First-principles data

[r2SCAN] niobium gallium silicide (NbGaSi) in #43: density = 6.80 g/cm³, energy above competing phases = 96 meV/atom, cohesive energy = 5.03 eV/atom, states at Fermi level = 0.30 per eV per atom
[r2SCAN] copper rhenium oxide (CuRe2O6) in #71: density = 8.80 g/cm³, energy above competing phases = 97 meV/atom, cohesive energy = 5.47 eV/atom